Computed values

DD-PBE0 on HSE06 geometries gives a manganese-on-hafnium substitution in ordered Hf₀.₅Zr₀.₅O₂ in Pc (polar orthorhombic phase, Hf and Zr in alternate (001) planes, charge 0, spin 3/2, about C1 symmetry, nucleus: Zr with 7 O at 2.03 to 2.31 Å, 3.38 Å from the atom with the most spin) (remark: hardly checked against measurements for such a metal; the isotropic part is numerically unsure by about 3 MHz; the isotropic part lacks core polarization) an isotropic ⁹¹Zr HFCC of -2.92 MHz.
DD-PBE0 on HSE06 geometries gives Cl on O's site next to interstitial O in monoclinic ZrO2 in P21/c (charge -2, spin 1/2, on the O site with 3 Zr at a mean 2.09 Å, about C1 symmetry, nucleus: Zr with 7 O at 2.06 to 2.28 Å, 3.15 Å from the atom with the most spin) (remark: hardly checked against measurements for such a metal; much of the isotropic part may be the PAW potential's error; the isotropic part is numerically unsure by about 3 MHz; the orbital term is left out, and may be large; the isotropic part lacks core polarization) an isotropic ⁹¹Zr HFCC of 28.1 MHz.
PBEsol on HSE06 geometries predicts that the carbon-zirconium pair (C_N–Zr_Al) in wurtzite AlN in P6₃mc (charge -1, spin 1/2, about Cs symmetry, nucleus: Zr with 4 N at 2.09 to 2.78 Å and 1 C at 2.14 Å, part of the defect and with the most spin) (remark: hardly checked against measurements for such a metal; much of the isotropic part may be the PAW potential's error; the isotropic part is numerically unsure by about 3 MHz; the orbital term is left out, and may be large; the isotropic part lacks core polarization) has an isotropic ⁹¹Zr HFCC of 30.9 MHz.